Calculated properties

crystal	symmetry	theory	result
Yb(HF)(BF$_4$)$_2$F	P2$_1$/m, no. 11	hybrid DFT (HSE06)	calculated minimum vertical gap between the valence and conduction bands 5.84 eV
C$_7$H$_{15}$NO$_4$	P2$_1$, no. 4	r2SCAN+rVV10	B/G 2.36; speed of longitudinal sound waves 4.63 km/s; shear wave velocity 2.41 km/s; Debye-averaged speed of sound 2.69 km/s; Debye characteristic temperature 412 K; κ$_{min}$ 1.4 W/(m·K)
YPd$_2$Ga$_5$	Immm, no. 71	DFT (r2SCAN)	per-atom electron population of the occupied Ga(4p) states 2.1; normalized first moment of the occupied Ga 4p projected density of states about E$_F$ -3.99 eV
YZrPb	P4/nmm, no. 129	DFT (r2SCAN)	mean Bader basin volume V$_{Bader}$ of Y 18.2 Å3; mean Bader basin volume V$_{Bader}$ of Zr 22.1 Å3; mean Bader basin volume V$_{Bader}$ of Pb 40.4 Å3
Rb2AgSn3S8	R3m	r2SCAN+rVV10	Fermi-level DOS including spin-orbit effects 0.14 per eV per atom
Na$_2$ZnF$_5$	Immm, no. 71	DFT (r2SCAN)	width of the photon-energy range with hyperbolic dispersion 0.78 eV; average interband ε₂ between 800 and 2500 nm 1.9
V$_2$NiRh$_3$	Cmmm, no. 65	DFT (r2SCAN)	bulk elastic modulus 245 GPa
C$_6$H$_8$Br$_2$O$_2$S	P$\bar{1}$, no. 2	r2SCAN+rVV10	energy above the hull (EAH) 232 meV per atom; cohesion energy 4.27 eV/atom; ρ 2.23 g/cm^3